DFT results

At the transition-state theory on rev-vdW-DF2//r2SCAN+rVV10 (no better than guessing on published processes) level, the initial uptake of tricarbonyl(trimethylenemethane)ruthenium after the inhibitor 2,2,6,6-tetramethyl-3,5-heptanedione (enol) (100 Pa; a full layer wherever it stays) on uncovered Ru(0001) compared with a SiOCH surrogate, methylated amorphous SiO₂ carrying 2.8 Si-bound CH₃ and 1.4 OH per nm² (precursor at 10 Pa) (remark: this method missed its lab check on sticking probabilities; first steps on ideal surfaces, not a film's selectivity; one patch of a glass that a learned potential made; the limits are for a further step that takes 1 s or no time; the slab may have a lower form; this approach missed its lab check on selectivity; uptake on Ru(0001) is rough; uptake on SiOCH may be too low) shows a lower limit of log10 of the uptake rate on Ru(0001) over that on SiOCH (250 °C) of -10.8, a lower limit of log10 of the uptake rate on Ru(0001) over that on SiOCH (350 °C) of -9.1, a upper limit of log10 of the uptake rate on Ru(0001) over that on SiOCH (250 °C) of -8.4 and a upper limit of log10 of the uptake rate on Ru(0001) over that on SiOCH (350 °C) of -5.0.